First-principles data

Crystal	Symmetry	Method	Hyperbolic bandwidth [eV]	Mean ε2 over 800–2500 nm (interband only, no Drude term)
Sr8Pt2Au3	Cmmm	r2SCAN	0.00	32